First-principles data

| formula | space group | system | functional | result |
|---|---|---|---|---|
| Al5 Mo1 | P6322 | - | DFT-LDA | DOS near E_F (about ±0.4 eV) 0.193 states/eV per atom |
| Cu2 Ge1 O4 | C2/c | ε_biax = -1.5% in the (110) plane, all other strains zero | PBEsol+DMFT | largest screened d-shell local moment in the paramagnetic phase 0.855 Bohr magnetons; largest instantaneous d-shell magnetic moment 0.939 Bohr magnetons |
| Al5 Ir4 Mn1 | P4/mmm | - | DFT-LDA | theoretical electronic band gap 0.00 eV |
| Au7Cu | I4/mmm | - | SevenNet-l3i5 (machine-learned potential) | G_VRH 14.69 GPa; Hill-averaged Young's modulus 42.55 GPa; elastic constant C11 155.7 GPa; elastic constant C12 130.9 GPa; elastic constant C13 127.4 GPa; elastic constant C33 151.2 GPa |
| Fe6 Ti5 V1 | Immm | - | GGA-PBEsol | DOS near E_F (about ±0.4 eV) 0.838 states/eV per atom; spin polarisation in the vicinity of the Fermi level 5.24 %; highest spin magnetic moment among all atomic sites 0.074 Bohr magnetons |
| Ni1 O3 Zr1 | R-3 | - | WC | highest spin magnetic moment among all atomic sites 1.554 Bohr magnetons |
| Ba1 Ca3 Cu2 Rh6 | R3m | ε_[0001] = -1.2%, uniaxial | HSE | theoretical electronic band gap 0.00 eV |
| Hf2TiSe3Te3 | Cm | - | vdW-DF3-opt2 | DOS near E_F (about ±0.2 eV) 0.268 states/eV per atom |
| Cd5 Sc4 Ta1 | P4/mmm | - | optB88-vdW | DOS near E_F (about ±0.2 eV) 1.001 states/eV per atom |
| Lu3 S4 | I-43d | - | TM | DOS near E_F (about ±0.4 eV) 0.534 states/eV per atom |
| In3GaP4O16 | C2 | - | MS2 | CBM effective mass 0.30 m_e |
| Cl6 In1 Ti1 | R-3 | - | r²SCAN | DOS near E_F (about ±0.2 eV) 0.395 states/eV per atom; G_VRH 21.62 GPa; Hill-averaged Young's modulus 51.84 GPa; elastic constant C11 50.78 GPa; elastic constant C12 7.37 GPa; elastic constant C13 21.00 GPa |